Computed values

[r2SCAN molecular dynamics] HBr/Ge(100) at a coverage of 4.7 HBr per nm² (starting from the clean p(2×2) buckled-dimer surface), recoil ejection of Br from the surface, outward normal impulse on an outermost bromine atom bound to 1 surface germanium atom, recoil energy 3.991 eV, one trajectory in a 1.28 nm² simulation cell at 0 K: potential energy change at 18.39 fs = 0.76 eV, potential energy change at 38.19 fs = 1.61 eV, potential energy change at 60.19 fs = 2.25 eV, potential energy change at 90.99 fs = 2.81 eV, potential energy change at 132.79 fs = 3.18 eV
[r2SCAN molecular dynamics] Si(100)-(2×1), with one H on each dimer atom, one impact of a neutral 25 eV Kr atom, incident along the normal, on a line that passes 1.92 Å from Si 1.2 Å below the top and 0.14 Å from Si 2.5 Å below the top, slab at 0 K, depths below the host's highest atom, negative above it (remark: one trajectory, not a mean): potential energy change at 1.3 fs = -0.02 eV, potential energy change at 9.8 fs = 0.04 eV, potential energy change at 18.4 fs = 0.23 eV, potential energy change at 27.1 fs = 0.83 eV, potential energy change at 35.9 fs = 2.75 eV, potential energy change at 45.4 fs = 7.22 eV
[r2SCAN molecular dynamics] clean amorphous Al2O3 surface, one impact of a neutral 15 eV Ar atom, along the surface normal, aimed 0.1 Å off the outermost atom (O), line of flight 0.10 Å from O at the top and 1.49 Å from Al 0.5 Å down from the top, substrate at 0 K, depths positive below the host's highest atom, negative above (remark: the total energy wasn't well conserved; one trajectory, not a mean; a learned potential made the glass): potential energy change at 1.3 fs = -0.01 eV, potential energy change at 8.9 fs = 0.16 eV, potential energy change at 16.7 fs = 1.80 eV, potential energy change at 23.8 fs = 5.46 eV, potential energy change at 27.8 fs = 5.62 eV, potential energy change at 56.1 fs = 7.82 eV
[r2SCAN molecular dynamics] (0001) surface of α-quartz SiO2 with 9.7 geminal silanols per nm², after 6.3 OH/nm² have been substituted by F, one impact of a neutral 50 eV Ar atom, incident along the normal, aimed at a point 0.1 Å from the highest Si atom, on a line that passes 1.10 Å from F 0.1 Å above the top and 1.50 Å from O 0.4 Å below the top, slab at 0 K, depths below the host's highest atom, negative above it (remark: one trajectory, not a mean): potential energy change at 206.9 fs = 24.65 eV, potential energy change at 288.5 fs = 20.49 eV
[r2SCAN molecular dynamics] m-HfO2(-111) fluorinated to 18.3 F atoms/nm², recoil ejection of F from the surface, outward normal impulse on an outermost fluorine atom bound to 1 surface hafnium atom, recoil energy 7.656 eV, one trajectory in a 1.31 nm² simulation cell at 0 K: potential energy change at 6.35 fs = 1.63 eV, potential energy change at 13.81 fs = 3.50 eV, potential energy change at 21.24 fs = 4.60 eV, potential energy change at 31.92 fs = 5.53 eV, potential energy change at 44.6 fs = 6.03 eV, potential energy change at 58.98 fs = 6.33 eV
[r2SCAN molecular dynamics] monolayer of WSe2, one impact of a neutral 35 eV Ar atom, incident along the normal, aimed at a point 0.1 Å from the middle of the widest gap between the top atoms, on a line that passes 1.81 Å from Se at the top and 1.94 Å from Se at the top, slab at 0 K, depths below the host's highest atom, negative above it (remark: one trajectory, not a mean): potential energy change at 1 fs = -0.02 eV, potential energy change at 6 fs = 0.11 eV, potential energy change at 11 fs = 0.93 eV, potential energy change at 16.2 fs = 4.02 eV, potential energy change at 21.7 fs = 11.03 eV, potential energy change at 22.9 fs = 12.72 eV
[r2SCAN molecular dynamics] initially clean Mo(110) surface with N at a coverage of 4.8 × 10¹⁴ cm⁻², recoil ejection of MoN from the surface, outward normal recoil on the MoN moiety as a whole, bridging ligands shared with neighbours included, surface coordination 10 Mo-Mo/1 Mo-N/2 N-Mo, Mo 0.94 Å down from the highest atom, 0.84 nm² surface cell, 0 K, 10.92 eV, one trajectory: potential energy change at 13.41 fs = 1.65 eV, potential energy change at 26.62 fs = 2.94 eV, potential energy change at 43.37 fs = 3.53 eV, potential energy change at 59.32 fs = 5.29 eV, potential energy change at 78.97 fs = 6.26 eV, potential energy change at 104.23 fs = 7.57 eV
[r2SCAN molecular dynamics] Si0.5Ge0.5(100)-(2×1), with one H on each dimer atom, then modified (added O: 3.3 per nm²), recoil ejection of O from the surface, kick along the outward normal to the O atom, which has 2 O-Si bonds to the surface and lies 1.36 Å below the highest atom, 1.22 nm² cell at 0 K, one trajectory after a recoil of 12.35 eV: potential energy change at 58.73 fs = 9.85 eV, potential energy change at 80.17 fs = 9.06 eV
[r2SCAN molecular dynamics] bare Ru(0001) slab, one impact of a neutral 35 eV Ar atom, θi = 0° from the normal, aim point 0.1 Å off the topmost Ru, impact parameter b = 0.10 Å (top Ru) and 1.48 Å (Ru, 2.0 Å deep), T_slab = 0 K, depth = 0 at the topmost host atom, positive downward (remark: one trajectory, not a mean): potential energy change at 1 fs = -0.03 eV, potential energy change at 6 fs = -0.04 eV, potential energy change at 11 fs = 0.08 eV, potential energy change at 16 fs = 1.12 eV, potential energy change at 21.4 fs = 13.88 eV, potential energy change at 25.1 fs = 25.88 eV
[r2SCAN molecular dynamics] initially bare cubic TaN(100), then modified (added O: 7.8 per nm²), recoil ejection of O from the surface, single trajectory, topmost O bonded to 2 Ta atoms of the slab and given 11.1 eV of kinetic energy along the outward normal, 0.77 nm² supercell, T = 0 K: potential energy change at 4.75 fs = 1.35 eV, potential energy change at 10.06 fs = 4.16 eV, potential energy change at 15.41 fs = 6.34 eV, potential energy change at 23.36 fs = 7.78 eV, potential energy change at 32.78 fs = 8.41 eV, potential energy change at 43.34 fs = 8.82 eV
[r2SCAN molecular dynamics] β-Si3N4(0001) slab carrying 6.0 NH2 and 6.0 NH per square nanometer, one impact of a neutral 25 eV Ar atom, along the normal, aimed 0.1 Å from the highest Si atom, closest distance of the line 0.52 Å to H 0.9 Å above the top and 0.98 Å to N at the top, with the slab at 0 K, depths taken from the host's highest atom, positive beneath, negative above (remark: one trajectory, not a mean): potential energy change at 44.5 fs = 13.85 eV, potential energy change at 46.9 fs = 15.08 eV, potential energy change at 87.7 fs = 14.07 eV, potential energy change at 118.4 fs = 10.31 eV, potential energy change at 133.1 fs = 9.09 eV, potential energy change at 163.2 fs = 9.36 eV
[r2SCAN molecular dynamics] clean GaN(10-10) surface, recoil ejection of N from the surface, T = 0 K, cell area A = 0.99 nm², E_recoil = 9.16 eV, outward and ⊥ surface, N bound to 4 substrate Ga atoms, height −0.91 Å relative to the topmost atom, single trajectory: potential energy change at 4.89 fs = 0.96 eV, potential energy change at 10.14 fs = 2.20 eV, potential energy change at 14.96 fs = 3.68 eV, potential energy change at 21.94 fs = 5.50 eV, potential energy change at 30.68 fs = 6.67 eV, potential energy change at 42.5 fs = 7.44 eV